Simulation summary

1. ReCoB in Pnma, (100) surface, 11.1 Å film: PBEsol surface formation energy 3.81 J m-2
2. TaW3C4 in No. 221: PBEsol (remark: doubtful: the cell and its end members may not have kept one structure) formation energy referenced to the Fm-3m phases of TaC and WC -12.13 meV per atom
3. PbF4 in I4/mmm, sheet, 3 layers: PBE+D3(BJ) E_vac − E_CBM 8.47 eV
4. Y2O2Se (yttrium oxyselenide) in No. 139: HSE06 calculated bandgap 2.97 eV
5. Al2GaN3 in No. 156, cadmium at the aluminum position (CdAl) (site 1 of 4), site fraction 1/16: r²SCAN+rVV10 (remark: doubtful: it includes the strain energy of another functional's geometry) substitution energy 6.17 eV
6. LaTe3 (lanthanum tritelluride) in No. 63, two-dimensional crystal, 1 ML: vdW-DF-C09 formation energy -1.02 eV per atom
7. YNiC2 in Amm2, (010) surface, 6.7 Å film: PBEsol work function φ 4.42 eV
8. Mg6CoNi2 in No. 3: EAM (force field) (remark: doubtful: it relaxed to a cell whose proportions differ from the given one's by over 8%) highest zone-center phonon frequency of the computed cell 319.6 cm⁻¹, formation energy referenced to the P6222 phases of Mg2Ni and Mg2Co 0.084 meV per atom
9. TiHf3NbC5 in Cm, neutral Hf vacancy (site 3 of 3), 30-atom cell, from the pure elements: PET-OMat-S (machine-learned potential) defect formation energy 8.60 eV
10. alpha-gallium sesquioxide in No. 167: PBEsol a-axis lattice constant 5.006 Å, c-axis lattice parameter 13.46 Å, crystallographic density Dx 6.394 g cm⁻³, average nearest-neighbor distance 1.932 Å, mean interatomic distance between gallium and its 6 nearest neighbouring atoms 2.006 Å; vs experiment: a = 4.98, c = 13.43 Å (α), density = 6.4666 g/cm³ (α, corundum)
11. C in R-3m, sheet, 2 layers: LDA cleavage energy 0.13 J m-2
12. VNbO4 (010) surface in No. 14, thickness t = 4.7 Å: PBE (remark: doubtful: the gap is so narrow that the bands may be crossed or inverted) calculated bandgap 0.09 eV
13. CdZn2S2Se (11-20) surface in No. 156, thickness t = 3.9 Å: PBEsol E_vac − E_CBM 3.57 eV
14. Hf3CN2 in No. 10: LAK density of electronic states g(E) within roughly 0.4 eV on either side of the Fermi level 0.234 states/eV per atom
15. quartz-type germanium(IV) oxide, neutral vacancy on the germanium sublattice (VGe), 27-atom simulation cell: LDA (remark: doubtful) maximum site-projected spin moment 0.630 Bohr magnetons
16. TiSnS4 in P2/m: PBE+D3(BJ) mean layer spacing 5.571 Å